DFT results

- fluorite-type nickel disilicide: LAK (remark: not checked against measurements) ballistic conductance per unit area across the (001) plane 0.492 ×10¹⁵ S/m², ballistic conductance per unit area across the (110) plane 0.520 ×10¹⁵ S/m², ballistic conductance per unit area across the (111) plane 0.550 ×10¹⁵ S/m², ballistic conductance per area, mean over all planes 0.524 ×10¹⁵ S/m²
- scission of surface-bound CH2C(C)C(C)CO into surface-bound CH2C(C)CC and CO on Ru(0001): rev-vdW-DF2 (remark: this method missed its lab check) Ea from the adsorbed reactant 0.65 eV
- reaction TeO2Br(g) → TeO2(g) + Br(g): r2SCAN-D4//ωB97X-D3(BJ) (remark: not checked against measurements) bond dissociation energy at 0 K 1.07 eV
- β-trisilicon tetranitride, carbon interstitial, total magnetic moment 1 μB for q = +3 and 0 μB for q = +2, metastable configuration at q = +2: DFT-r2SCAN (remark: from an extrapolated curve; such barriers missed their lab check, and real ones can be far lower) Marcus barrier height for electron trapping at the defect with charge +3 1.91 eV, Marcus barrier height for hole trapping at the defect with charge +2 0.38 eV
- bare W(110) slab, HfCl4 adsorbed on a full inhibitor layer of 1-hexene (bound by BuCHCH2 → C6H11* + ½ H2; 3.4 per nm²), A = 1.48 nm², P = 10 Pa: transition-state theory on optB88-vdW//r2SCAN+rVV10 (remark: not checked against measurements; with estimated vibrations) log10(equilibrium coverage) of the molecularly adsorbed species at 250 °C, as a fraction of sites and with reactions neglected -7.1
- Cu2O(100) model of the Cu native oxide, with 5.6 bridging OH sites per nm², reaction O-H* + HfCl4 → O-HfCl3* + HCl at a full inhibitor layer of acetic acid (bound by AcOH + OH* → C2H3O2* + H2O; 5.6 per nm²), less one molecule per cell,, surface cell area 1.43 nm²: r2SCAN+rVV10 (remark: an unconfirmed saddle) H–Cl distance of the forming or breaking bond in the activated complex 1.44 Å, Hf–O distance of the forming or breaking bond in the activated complex 2.05 Å, O–H distance of the forming or breaking bond in the activated complex 1.39 Å, Hf–Cl distance of the forming or breaking bond in the activated complex 2.75 Å
- amorphous In-Ga-Zn-O (In:Ga:Zn = 10:1:1), O atom (of a hydroxyl; neighbours In at 2.07 Å (which has 6 O), In at 2.26 Å (6 O); H at 0.984 Å; 0.98 Å from the defect) at interstitial H (charge +1; as a hydroxyl; nearest metals Ga at 2.4 Å, In at 2.6 Å, In at 2.9 Å, In at 3.1 Å and In at 3.3 Å): DFT-r2SCAN (remark: not checked against measurements; a learned potential made the glass; includes a lasting rearrangement of the glass; without the cell's charged background, about 0.2 eV higher per unit of positive charge; with the core hole its sign may differ) initial-state O 1s core-level binding energy shift relative to the O average in the defect-free film 0.46 eV, initial-state O 1s core-level binding energy shift relative to the same atom in the defect-free structure 0.62 eV
- loss of one H atom from adsorbed SiHCl2 to the surface, forming SiCl2* and H*, on Si-terminated CoSi2(111): harmonic transition-state theory on rev-vdW-DF2 (remark: this method missed its lab check on barriers) log10 k_fwd (s⁻¹) at 200 °C 9.0, log10 k_fwd (s⁻¹) at 300 °C 9.6, log10 k_fwd (s⁻¹) at 400 °C 10.1, log10 of the backward rate constant in site⁻¹ s⁻¹ at 300 °C and unit coverages 7.9
- (100)-oriented AgCl surface, reaction Ag(acac)* → Ag vacancy + Ag(acac)(g) at a top Ag atom (originally bonded to 4 Cl), 1.81 nm² supercell: ωB97M-V//r2SCAN+rVV10 (remark: not checked against measurements; the whole slab distorted, so it may not be the real surface) etch product desorption energy 2.72 eV
- Pca2₁ HfO2 with 18.8% Sb on cation sites, compensated by vacancies on 4.69% of O sites, at zero stress, single quasirandom Hf26Sb6O61 supercell without domain walls, tensor axes: 1 long axis, 3 along P (P = 0 in fluorite): r2SCAN+rVV10 (remark: not checked against measurements) piezoelectric coefficient e33 -1.17 C m⁻², piezoelectric coefficient e31 -1.92 C m⁻², piezoelectric coefficient e32 -1.39 C m⁻², piezoelectric coefficient e15 -0.54 C m⁻², piezoelectric coefficient e24 0.39 C m⁻²
- gaseous Nb(acac)(OMe)2Cl2, from the crystal with space group P21/c, 4 formula units per primitive cell: rev-vdW-DF2 total dipole moment 3.24 D, average Nb-Cl bond distance 2.392 Å, average Nb-O bond distance 1.982 Å
- free-standing (101) slab of polar orthorhombic (Pca21) HfO2 with 10 cation layers, bulk P ∥ c, clean slab: PBEsol on r2SCAN+rVV10 geometries (remark: not checked against measurements; includes the effect of the field from its faces' net charge; it may have no barrier to the lower form; only metastable) slab energy in excess of the bulk crystal divided by the total area of both surfaces 2.062 J m⁻², relative energy with the bulk monoclinic (P21/c) phase set to zero 528.4 meV per cation